## Cd₅S₄Se (space group #160), biaxial ε_∥ = +1%, (0001) plane
LAK results
mean electron mass: 0.16 m_e

## GaSeS (space group #2)
r2SCAN+D3(BJ) results
density: 4.383 g/cm³
mean distance to the nearest neighbour: 2.305 Å
lattice constant a: 3.797 Å
lattice constant b: 5.707 Å
lattice constant c: 6.722 Å
mean distance from the Ga site to its 3 nearest neighbours: 2.324 Å